silicon substituted for nickel at the (110) twin boundary in MnP-structured NiSi, 1.47 solutes per nm² of boundary
functional: DFT-PBEsol
remark: not checked against measurements
most-stable-site segregation energy, bulk NiSi same-site reference, negative when bound: -0.45 eV